DFT results

1. Pt₃Ru₆NbTa₂ (space group C2/m): DFT-PBEsol formation energy per atom -0.45 eV per atom